Formula & Case & Theory & Remark & Single stable charge state over the full range of E$_{F}$ in the Si gap [e] \\
\hline
N dangling bond (backed by two Si) with added F near the interface of nitrided SiO2 on Si(001) & depth in a-SiO$_{2}$ = 2.0 Å, relative to interface 2 & DFT-r2SCAN & one site in one model; shallow levels aren't counted; a lower structure may be missing & 0.00 \\